Simulation summary

At the r2SCAN level, Cl_Ni at the Si-terminated NiSi2(111)/Si-terminated 3C-SiC(111) coincidence interface (substituting on the most open Ni site, one solute atom per 1.13 nm², matched at 9:13 surface cells, rotated by 13.9°, SiC strained by 2.9% and 2.9%) (remark: not checked against measurements; an idealized interface, with no sites tried inside the SiC; the solute relaxes over 1 Å off that site) shows an E_seg vs. substitutional solute in bulk NiSi2 (E_seg < 0: segregation favored) of -2.00 eV.

At the RPBE level, the Al_Ni substitutional defect at the coincidence interface of NiSi2(111) terminated by Si and TiN(111) terminated by N (one solute atom per 0.88 nm², matched at 7:12 surface cells, rotated by 10.9°, TiN strained by -2.8% and -2.8%) (remark: not checked against measurements; an idealized interface, with no sites tried inside the TiN) shows an E_seg,min (from a substitutional site in bulk NiSi2, negative if bound) of -1.47 eV.

At the RPBE level, B substituting for Si at the metastable form of the coincidence interface of Si-terminated NiSi2(111) with O-terminated α-quartz SiO2(0001) (one solute atom per 0.88 nm², matched at 7:4 surface cells, rotated by 19.1°, SiO2 strained by 2.4% and 2.4%) (remark: not checked against measurements; an idealized interface, with no sites tried inside the SiO2; the partner has distorted; the clean interface may be only metastable) shows an E_seg,min (from a substitutional site in bulk NiSi2, negative if bound) of -1.12 eV.

At the r2SCAN level, substitutional P on the Ni sublattice at the Σ5 (310)/[001] STGB in fluorite NiSi2 (substituting for Ni 0.9 Å from the boundary plane, one solute atom per 0.92 nm²) (remark: not checked against measurements) shows an E_seg vs. substitutional solute in bulk NiSi2 (E_seg < 0: segregation favored) of -0.85 eV.